We ran r²SCAN+rVV10 on a C atom (bonded to O and W, and to N of the surface; C-O 1.33 Å, C-W 2.22 Å, C-surface N 1.35 Å) of intact adsorbed W(CO)6 on bare AlN(101̄0) surface (at a coverage of 1.08/nm²) (remark: at best metastable, as a reacted form is lower; a bond of the surface opens) and found that its height above the adsorbate-free surface's top heavy atom is 1.3 Å.